Computed values

crystal, symmetry, method, remark, total magnetic moment per atom [μB/atom]
LaPtTlH₂, P6₃/mmc, DFT (r2SCAN), -, 0.00
RaErAuSe₃, Cmcm, r2SCAN+rVV10, 4f moments left out, 0.00